{"formula": "sliding α-In2Se3 vdW bilayer (inner cation planes fourfold coordinated, initial stacking AcBbA BcCaB, final stacking AcBbA CaAbC)", "case": "sites lettered from the bottom, anions in capitals", "xc": "r2SCAN+rVV10", "remark": "not checked against measurements; a layer's own planes slip at some shifts, so it may keep its form only by symmetry", "in-plane lattice parameter a constrained to the monolayer value [Å]": 4.028, "change in the electrostatic potential rise from the vacuum below to the vacuum above [mV]": 1.4, "switchable vertical polarization in 2D (half the absolute difference in areal dipole density between the two states) [pC/m]": 0.006, "energy per unit area required to separate the layers [meV/Å^2]": 15.08, "interlayer shear strength [MPa]": 310}
{"formula": "a regular In-O bond near the interface of amorphous Al2O3 on amorphous InGaZnO4", "case": "3.3 Å into the amorphous InGaZnO4 from interface 2, total charge 0, reaction: In-O + HF → In-F + H-O", "xc": "r2SCAN+rVV10", "remark": "one path at one site in one model; more than one step, with one saddle converged; not checked against measurements", "transition-state energy relative to the isolated neutral site and gas-phase HF [eV]": -0.32}
{"formula": "Ru(0001), with a quarter layer of O in hcp hollows (2×2)", "case": "O atom (bonded to H and C, and to Ru of the surface; donating an H bond to O) of intact adsorbed EtOH, coverage 0.99 per nm²", "xc": "r2SCAN on r2SCAN+rVV10 geometries", "ground-state Bader charge of O [e]": -1.19, "Bader charge on O in the core-hole state, including the charge of the hole [e]": -0.79, "increase in the adsorbate's Bader electron population with the core hole (an overestimate of the charge transfer)": 0.30}
{"formula": "an isolated pair of neutral Na atoms", "case": "lowest electronic state found, head-on collision, by centre-of-mass energy", "xc": "scalar-relativistic LDA", "remark": "not checked against measurements", "distance of closest approach r0 at E = 1 eV [Å]": 1.783, "distance of closest approach r0 at E = 3 eV [Å]": 1.529, "distance of closest approach r0 at E = 10 eV [Å]": 1.249, "distance of closest approach r0 at E = 30 eV [Å]": 1.019, "distance of closest approach r0 at E = 100 eV [Å]": 0.776, "distance of closest approach r0 at E = 300 eV [Å]": 0.514}
{"formula": "amorphous mixed oxide of indium, gallium and zinc in the atomic proportions 3:1:1", "case": "O atom (neighbours Ga at 1.88 Å (which has 4 O), In at 2.15 Å (3 O), In at 2.24 Å (5 O), In at 2.52 Å (6 O); 3.09 Å from the defect) at an O vacancy (charge +1; the missing O was bonded to 2 In and 1 Zn; nearest metals In at 1.5 Å, In at 2.5 Å, Zn at 2.7 Å, Ga at 3.2 Å and In at 3.5 Å)", "xc": "HSE06 on r2SCAN geometries", "remark": "not checked against measurements; a learned potential made the glass; this form is never the stable one in HSE06", "¹⁷O Fermi contact term [MHz]": -50.7, "smallest-magnitude principal value of the ¹⁷O hyperfine tensor [MHz]": -38.9, "intermediate-magnitude principal value of the ¹⁷O hyperfine tensor [MHz]": -39.1, "¹⁷O HFC tensor principal value of greatest magnitude [MHz]": -74.2}
{"formula": "cleavage of the HfCl2–O bond in gas-phase HfOCl2", "xc": "ωB97M-V//ωB97X-D3(BJ)", "remark": "not checked against measurements", "0 K bond dissociation energy [eV]": 7.08}
{"formula": "baddeleyite-type hafnium oxide", "case": "Ta atom occupying a Hf lattice site, net spin 1 μB at charge 0 and 2 μB at charge -1", "xc": "HISS", "remark": "the host also self-traps holes; such values missed their lab check", "emission linewidth at 0 K for hole capture by the -1 charge state [eV]": 0.56}
{"formula": "gaseous triethylantimony (SbEt3)", "case": "C atom (bonded to 2 H, C and Sb; one of 3 alike), isolated molecule", "xc": "r2SCAN+rVV10", "d_C-H [Å]": 1.09, "C-C bond distance [Å]": 1.52, "d_C-Sb [Å]": 2.18}
{"formula": "V_O in amorphous In-Ga-O (In:Ga = 1:1 at. ratio)", "case": "180-atom sample no. 5, Fermi level at the conduction band minimum, against ½O2", "xc": "HSE06", "remark": "a learned potential made the glass; not checked against measurements", "sum of the lowest formation energy and the long-range migration barrier, charge +2 [eV]": 3.02}
{"formula": "R3m phase of InGaZnO4 with tantalum impurities occupying 6.25% of the gallium lattice sites (7.7×10²⁰ per cm³)", "case": "crystal with Ga and Zn in separate layers, periodic array of neutral dopants, at the undoped r2SCAN lattice, no spin-orbit coupling", "xc": "TASK on r2SCAN geometries", "remark": "the same calculation in HSE06 missed its lab check", "band-filling shift of the absorption edge for as many electrons in the rigid bands of the dopant-free host [eV]": 1.362, "optical mass for the same number of electrons added to the frozen bands of the undoped host [m₀]": 0.507, "unscreened ħω_p (undoped host, rigid bands, same electron concentration) [eV]": 2.04}
{"formula": "gas-phase reaction Zn(NMe2)(OH) → Zn(OH) + NMe2", "xc": "a collision-limit estimate on ωB97M-V//PBE0-D3(BJ)", "remark": "not checked against measurements", "log10 of an upper bound on the high-pressure rate constant in s⁻¹ at 200 °C": -12.3, "log10 of an upper bound on the high-pressure rate constant in s⁻¹ at 300 °C": -6.9, "log10 of an upper bound on the high-pressure rate constant in s⁻¹ at 400 °C": -3.2}
{"formula": "isolated Ni⁰–Rh⁰ atom pair", "case": "lowest electronic state found, relative to the separate atoms", "xc": "scalar-relativistic ωB97M-V", "remark": "not checked against measurements", "E_int at R = 1.3 Å [eV]": 25.95, "E_int at R = 1.4 Å [eV]": 15.19, "E_int at R = 1.5 Å [eV]": 8.428, "E_int at R = 1.6 Å [eV]": 4.111, "E_int at R = 1.8 Å [eV]": 0.044, "E_int at R = 2 Å [eV]": -1.241}
{"formula": "near-interface V_O at the 4H-SiC(1-100)/SiO2 interface", "case": "5.5 Å into the amorphous SiO2 from interface 2, at a site bonded to 2 Si, Fermi level at the VBM of 4H-SiC, against O2 molecules", "xc": "r²SCAN", "remark": "one site in one model; not checked against measurements", "defect formation energy in charge state +2 [eV]": 5.40, "defect formation energy in charge state +1 [eV]": 5.99, "defect formation energy in charge state 0 [eV]": 5.57}
{"formula": "amorphous mixed oxide of indium, gallium and zinc in the atomic proportions 1:4:1", "case": "O atom (bonded to 2 In and 2 Ga; 2.56 Å from the defect) at an O vacancy holding one H (charge +1; as H on metal; the missing O was bonded to 1 In and 2 Ga; nearest metals Ga at 1.9 Å, In at 2.5 Å, Ga at 2.9 Å, Ga at 2.9 Å and Ga at 3.3 Å)", "xc": "LAK on r2SCAN geometries", "remark": "such values missed their lab check; a learned potential made the glass; the sign means little, as η is near 1", "¹⁷O quadrupolar coupling constant C_Q [MHz]": 2.61}
{"formula": "rearranged form of bare C54-TiSi2(001), after adsorbing 5.1 Cl per nm²", "case": "reaction Cl(g) → Cl(surface), 1.57 nm² cell", "xc": "rev-vdW-DF2//r2SCAN+rVV10", "remark": "not checked against measurements; a rebuilt layer, which a real surface needn't reach", "avg. reaction energy, zero to current coverage [eV]": -4.09}
{"formula": "gaseous GaMe(OH)⁺", "case": "singlet, cation of: hydroxo(methyl)gallium", "xc": "ωB97X-D3(BJ)", "Ga–C distance [Å]": 1.902, "Ga–O distance [Å]": 1.701, "carbon–gallium–oxygen angle [°]": 173}
{"formula": "gaseous BH2Br", "case": "name: bromoborane", "xc": "binary-encounter-Bethe (BEB) theory on Hartree-Fock orbitals with an ωB97M-V threshold", "remark": "not checked against measurements", "maximum total electron ionization cross section σ_max [Å²]": 6.57, "E(σ_max) for electron-impact ionization [eV]": 64}
{"formula": "amorphous SiO2 with 4.1 OH per nm²", "case": "reaction MoF6 → MoF5* + F* at a full inhibitor layer of butylphosphonic acid (bound by BuPO3H2 + OH* → PC4H10O3* + H2O; 3.4 per nm²), less one molecule per cell,, 1.45 nm² cell", "xc": "optB88-vdW//r2SCAN+rVV10", "remark": "not checked against measurements; an unconfirmed saddle; one patch of a glass that a learned potential made; the slab has a lower form", "energy of the transition state with respect to the separated reactants [eV]": 0.41, "activation energy from the adsorbed state [eV]": 1.51}
{"formula": "w-aluminum nitride", "case": "aluminum–nitrogen divacancy, in its lowest form at each charge", "xc": "HSE06", "remark": "not checked against measurements", "(1−/2−) level relative to the valence band maximum [eV]": 2.49, "pressure dependence of the (-1/-2) level above EV, d(ET − EV)/dP [meV/GPa]": -17, "pressure coefficient of the depth of the (-1/-2) charge transition level below the conduction band edge [meV/GPa]": 61}
{"formula": "isolated Sn⁰–Bi⁰ atom pair", "case": "lowest electronic state found, relative to the separate atoms", "xc": "scalar-relativistic LDA", "remark": "not checked against measurements; lacks spin-orbit coupling, which matters here", "E_int at R = 2 Å [eV]": 1.494, "E_int at R = 2.2 Å [eV]": -1.714, "E_int at R = 2.4 Å [eV]": -2.896}
{"formula": "GaP (001) (2x4 mixed-dimer reconstruction, otherwise clean)", "case": "reaction H* + H* → H2(g) (recombinative desorption) at the two atoms of one dimer (Ga-H and P-H), 2.36 nm² cell", "xc": "transition-state theory on rev-vdW-DF2//r2SCAN+rVV10", "remark": "r2SCAN+rVV10 missed its lab check on barriers; a higher saddle may lie on the way; the surface rearranged as it relaxed", "decadic logarithm of the kinetic constant for passing over the barrier, k in s⁻¹, at 400 °C": 3.8, "decadic logarithm of the kinetic constant for passing over the barrier, k in s⁻¹, at 550 °C": 5.5, "decadic logarithm of the kinetic constant for passing over the barrier, k in s⁻¹, at 700 °C": 6.7}
{"formula": "the first transition state in the aqueous cleavage of the Si-O bond of Si(OSiH3)2(CH3)-OSiH3 (a cluster model of a low-k organosilicate) by NH3", "case": "3 further explicit waters, etchant at 1 mol/L, associative path; at this point: Si-N forms", "xc": "B3LYP-D4/C-PCM", "distance between the central Si and the leaving O [Å]": 1.708, "imag. freq. (abs. value) [cm⁻¹]": 105, "length of the forming Si–N bond [Å]": 2.507, "forming bond–leaving group bond angle [°]": 176}
{"formula": "the aqueous cleavage of the Si-N bond of Si(NHSiH3)(NH2)2-NH2 (a cluster model of silicon nitride) by water", "case": "3 further explicit waters, in pure water, associative path", "xc": "PBE0-D3(BJ)/SMD//B3LYP-D4", "remark": "this method missed its lab check; ωB97M-V's Si-N barriers are far below those from measured etch rates", "Gibbs energy of activation at 25 °C taken as the largest increase from the reactants or any preceding minimum [kJ/mol]": 72.5, "log10 of the Eyring rate constant per bond (s⁻¹) in pure water at 25 °C": 0.1}
{"formula": "N_O defect at the head-to-tail 90° (011) domain wall in Pca21 HfO2", "case": "a twin that exchanges b and c, by the operation (a,c,b), charge -1, defect at (0.25, 0.75, 0.25) of the non-polar parent's cell, O site 3-fold in one domain and 4-fold in the other, one defect per 74 Å² of wall", "xc": "HSE06 on r2SCAN+rVV10 geometries", "remark": "not checked against measurements; the periodic cell distorts the wall's potential step; the wall slides freely from some places; a deeper place may be missing; uncorrected for its images' field, which can attract the wall", "domain-wall binding energy of the defect (positive = bound) [eV]": 0.061}
{"formula": "Cl-passivated Si0.75Ge0.25(001)-(2×1) strained to the Si lattice constant (−1.0%)", "case": "reaction SiH4(g) + Cl* → H* + SiH3Cl(g) (exchange with a surface group; the two bonds swap partners) at a surface Si atom, 2.36 nm² cell", "xc": "rev-vdW-DF2//r2SCAN+rVV10", "remark": "not checked against measurements; includes a rearrangement after desorption; one random arrangement of the alloy", "energetic span of the reaction path, desorption included (largest rise from any state to a later one) [eV]": 1.46}
{"formula": "gas-phase reaction Hf(CH3O)3Cp + Si(NH2)4 → Hf(CH3O)2(NH2)Cp + Si(NH2)3(OCH3)", "case": "second reactant: a molecular model of an amino group; surface modeled: silicon nitride", "xc": "ωB97X-D3(BJ)", "remark": "another of the model's groups binds in the highest saddle, which may lie too low", "entropy change at 298 K and 1 bar from the separated reactants to the singlet activated complex of step 2 of 2 [J/(mol K)]": -236.7, "zero-point energy contribution to the transition-state enthalpy relative to the separated reactants (singlet pathway, step 2 of 2) [kJ/mol]": 10.5}
{"formula": "reaction Rh(acac)3(g) + AlH3(N(CH3)3)(g) → RhAl(s) + N(CH3)3(g) + 3 CH2CCHCCH(g) + 6 H2O(g)", "case": "acac: acetylacetonate", "xc": "optB88-vdW//rev-vdW-DF2", "remark": "this method missed its lab check, putting depositions too far uphill", "electronic contribution to the reaction energy [eV]": 9.65, "reaction free energy ΔG(T = 200 °C, pi = 1 bar for each gas) [eV]": 2.64, "reaction free energy ΔG(T = 300 °C, pi = 1 bar for each gas) [eV]": 1.28, "reaction free energy ΔG(T = 400 °C, pi = 1 bar for each gas) [eV]": -0.07}
{"formula": "interstitial O in a stack of amorphous SiO2 between TiN(001) electrodes with 1.7 more O per nm²", "case": "2.2 Å inside the electrode from interface 1, 8.6×10¹³ per cm²", "xc": "r²SCAN", "remark": "one site in one model; the defect moves or rebonds away from this site", "shortest bond length of the O atom, to Ti [Å]": 2.16, "Bader charge of the O atom [e]": -1.43}
{"formula": "(2×1)-reconstructed Si(100) surface with one NH2/H pair on every dimer and all NH2 on the same side of the row", "case": "etch step (*Si)2(*SiH)Si(NH2) + HBr(g) → (*Si)(*SiH)SiBr(NH2) + *SiH (HBr breaking the Si-Si back bond), 1.18 nm² cell", "xc": "r2SCAN+rVV10", "remark": "its k-points omit Γ, so the gap may be too wide", "position of the slab's highest filled level prior to reaction, with the vacuum level set to zero [eV]": -4.53, "position of the slab's lowest empty level prior to reaction, with the vacuum level set to zero [eV]": -3.02}
{"formula": "tetragonal niobium trialuminide (Al3Nb)", "sg": "No. 139", "case": "Mg atom occupying an Al lattice site, the 4d Al site, D022 structure", "xc": "RPBE", "remark": "not checked against measurements", "ΔEf relative to the most stable Mg site (Al-rich limit set by E_f = 0 for a native defect) [eV]": 1.12, "ΔEf relative to the most stable Mg site (Nb-rich limit set by E_f = 0 for a native defect) [eV]": 0.16, "ΔEf relative to the most stable Mg site (midpoint chemical potentials) [eV]": 0.16}
{"formula": "amorphous mixed oxide of indium, gallium and zinc in the atomic proportions 4:2:3", "case": "H atom (of a hydroxyl; nearest O at 0.967 and 2.31 Å; its O has Zn at 1.97 Å (which has 4 O), In at 2.11 Å (5 O)) at interstitial H (charge +1; as a hydroxyl; nearest metals Zn at 2.5 Å, In at 2.6 Å, Ga at 2.6 Å, In at 3.3 Å and Ga at 3.4 Å)", "xc": "LAK on r2SCAN geometries", "remark": "such values missed their lab check, which had only other elements; a learned potential made the glass; includes a lasting rearrangement of the glass", "²H QCC (C_Q) [MHz]": 0.301, "electric field gradient asymmetry parameter": 0.03}
{"formula": "Lu3Pd2Ga9", "sg": "Immm", "case": "r2SCAN structure, axes a < b < c", "xc": "r2SCAN with spin–orbit coupling", "Sharvin conductance per unit area through the (001) plane [×10¹⁵ S/m²]": 0.174, "Sharvin conductance per unit area through the (100) plane [×10¹⁵ S/m²]": 0.225, "Sharvin conductance per unit area through the (010) plane [×10¹⁵ S/m²]": 0.194, "Sharvin conductance per unit area through the (110) plane [×10¹⁵ S/m²]": 0.231, "Sharvin conductance per unit area through the (101) plane [×10¹⁵ S/m²]": 0.220, "Sharvin conductance per unit area through the (011) plane [×10¹⁵ S/m²]": 0.205}